Simulation summary

AsGa2Sb (Pmm2, #25) was studied in PBEsol, where its formation energy equals 0.02 eV per atom.